At the r²SCAN with a full core hole level, an O atom (neighbours Ga at 1.95 Å (which has 3 O), Ga at 1.96 Å (5 O), In at 2.06 Å (4 O); 2.37 Å from the defect) at an O vacancy (charge 0; the missing O was bonded to 2 In, 1 Ga and 1 Zn; nearest metals Ga at 1.4 Å, In at 2.0 Å, Zn at 2.5 Å, In at 2.7 Å and Zn at 3.2 Å) in InGaZnO<sub>4</sub> in the amorphous state (1 eV broadening, energies calibrated against the measured ZnO peak) (remark: such values missed their lab check; a learned potential made the glass) shows a rising-edge energy at 0.25 Mb in the O K-edge absorption spectrum of 531.49 eV, an intensity-weighted mean energy of the O K-edge absorption (528–548 eV) of 538.72 eV, an O K-edge XANES peak energy (peak 1 of 3) of 533.4 eV, an energy of the 2nd of 3 maxima in the oxygen K-edge X-ray absorption spectrum of 537.8 eV and a position of the 3rd of 3 oxygen K-edge X-ray absorption peaks of 541.0 eV.